Calculated properties

| Crystal | Space group | Case | Functional | Remark | Result |
|---|---|---|---|---|---|
| RbDyO2 | R-3m | interstitial Dy | HSE06 | 4f levels left out | (+1/+3) level relative to the valence band maximum 3.69 eV; (+1/+3) level's depth below the conduction band minimum 1.39 eV |
| β-N4Si3 | - | Ge at the Si position adjacent to Si on the N site | r2SCAN | some electrons of Ge_Si–Si_N(-3) may be the host's own; Ge_Si–Si_N can rearrange into a lower defect | (-3/-1) level relative to the valence band maximum 4.82 eV |
| defect spinel O8Ti3Zn2 | - | vanadium at the Zn position | HSE06 | further charges may be stable | (+2/+3) level relative to the valence band maximum 2.43 eV; (+2/+3) level's depth below the conduction band minimum 1.99 eV; (+1/+2) level relative to the valence band maximum 2.53 eV; (+1/+2) level's depth below the conduction band minimum 1.89 eV |
| orthorhombic Ba2Ga6O11 | #58 | O monovacancy, site 8h at 0.18 0.55 0.16 | DD-RSH-CAM | further charges may be stable | (0/+2) level relative to the valence band maximum 4.13 eV; (0/+2) level's depth below the conduction band minimum 2.15 eV |
| monoclinic Rb2S4SrTh | #10 | Rb monovacancy, site 1a at 0 0 0 | DD-RSH-CAM | further charges may be stable | (-1/+1) level relative to the valence band maximum 0.72 eV; (-1/+1) level's depth below the conduction band minimum 3.32 eV |
| double perovskite MgMoO6Sr2 | #87 | Sr on the Mg site | r²SCAN with HSE06 band edges | - | (+1/+4) level relative to the valence band maximum 0.86 eV; (+1/+4) level's depth below the conduction band minimum 2.68 eV; (0/+1) level relative to the valence band maximum 0.99 eV; (0/+1) level's depth below the conduction band minimum 2.55 eV |
| alpha-quartz O2Si | - | Mg at the Si position adjacent to interstitial K | r2SCAN | the host may rearrange around Mg_Si–K_i(+1); Mg_Si–K_i(+1) may not be converged | (0/+1) level relative to the valence band maximum 1.02 eV |
| triclinic Bi6O20P4Sr | #2 | Li at the Sr position | r²SCAN with HSE06 band edges | further charges may be stable | (-1/0) level relative to the valence band maximum 0.83 eV; (-1/0) level's depth below the conduction band minimum 4.10 eV |